Simulation summary

HISS gives La2AgC in No. 166 a mean atomic volume of 25.4 Å3/atom.
r2SCAN predicts that SrScGa in No. 129 (in the SrScSn lattice) has a computed bandgap of 0.00 eV.